Computed values

At the r²SCAN level, EuSnNP in P3m1 shows a magnetic moment of 1.6 μB/atom.
At the GGA-PBE level, 211 MAX phase Nb₂AlC (at a pressure of 3 GPa) shows a change in volume of -1.645 %.
According to GGA-PBE, a nanosheet of PbBr₂ has an electron effective mass of 0.33 m_e.
At the PBE+D3 level, Cs2NaBiI6 in P4/mmm (P4/mmm order with 67% unlike pairs) shows a volume of 48 Å³/atom.